First-principles data

VRh2Ga intermetallic [I4/mmm]
functional: SOGGA
remark: doubtful: it includes the strain energy of another functional's geometry
formation energy: -0.57 eV atom⁻¹

FePd2Ni6 intermetallic [C2/m]
functional: r²SCAN
cell length a: 10.87 Å
lattice parameter b: 3.575 Å
lattice parameter c: 5.737 Å
D_calc: 9.747 g/cm³
mean NN distance: 2.474 Å
β angle of the conventional unit cell: 108.4 °